Simulation summary

* monoclinic Li3Ni2O6Sb in C2/m, No. 12: r²SCAN+U phonon cutoff frequency 675 1/cm, highest zone-center longitudinal optical phonon frequency 675 1/cm, mean vibrational frequency 358 1/cm, ΘD from the first moment of the phonon DOS 687 K, maximum phonon gap 0 1/cm, zero-point energy correction 66.6 meV per atom